First-principles data

At the DFT (PBEsol) level, Ca$_{4}$PbTe$_{5}$(110) surface (No. 139) (9.5 Å thick) shows a valence band maximum below the vacuum level of 4.46 eV.
According to r2SCAN meta-GGA, K$_{2}$Hg$_{2}$AsSb(11$\bar{2}$0) surface (No. 156) (9.3 Å thick) has a valence band maximum below the vacuum level of 4.04 eV.
According to r²SCAN+SOC, the (11$\bar{2}$0) surface of cesium hexafluoroiodate(V) (No. 148) (8.1 Å thick) has a valence band maximum below the vacuum level of 7.71 eV.
According to r2SCAN meta-GGA, InGa$_{3}$N$_{2}$As$_{2}$(11$\bar{2}$0) surface (No. 156) (7.2 Å thick) has a valence band maximum below the vacuum level of 5.08 eV.
According to DFT (PBEsol), a slab model of the (010) surface of Li$_{2}$TlCl$_{3}$ (thickness t ≈ 8 Å (ordered-cell indices), Rb substitution at the outermost Tl sites) has a valence band maximum below the vacuum level of 5.90 eV.
At the TM level, cubic potassium germanium fluoride(111) surface (14.2 Å thick) shows a valence band maximum below the vacuum level of 8.18 eV.
According to DFT (PBEsol), BaCu$_{2}$Se$_{2}$(001) surface (No. 62) (10.6 Å thick) has a valence band maximum below the vacuum level of 2.98 eV.
At the DFT-LDA level, a two-dimensional structure of Ga$_{4}$Se$_{3}$S (No. 12) (layer number N = 1) (remark: doubtful) shows a valence band maximum below the vacuum level of 5.88 eV.
At the TASK level, the (100) surface of Ag2Al2SSe3 (C2) (5.4 Å film) shows a valence band maximum below the vacuum level of 6.49 eV.
At the DFT-LDA level, RbSrSb(100) surface (No. 129) (14.0 Å thick) shows a valence band maximum below the vacuum level of 3.45 eV.
According to MS0, Ba$_{4}$CaTe$_{5}$(11$\bar{2}$0) surface (No. 166) (7.2 Å thick) has a valence band maximum below the vacuum level of 3.79 eV.
At the HSEsol level, CsClF$_{6}$(11$\bar{2}$0) surface (No. 148) (3.9 Å thick) shows a valence band maximum below the vacuum level of 8.69 eV.
At the HSE06 hybrid DFT level, LaGaSe$_{2}$(010) surface (No. 26) (11.6 Å thick) shows a valence band maximum below the vacuum level of 3.49 eV.
At the mBEEF level, MgZnS$_{2}$(010) surface (No. 26) (6.8 Å thick) shows a valence band maximum below the vacuum level of 6.66 eV.
According to DFT (PBEsol), Pb$_{3}$S$_{2}$Se(010) surface (No. 11) (6.3 Å thick) has a valence band maximum below the vacuum level of 4.50 eV.
According to HSE06@PBE, Cd$_{2}$SeTe(010) surface (No. 31) (8.9 Å thick) has a valence band maximum below the vacuum level of 5.93 eV.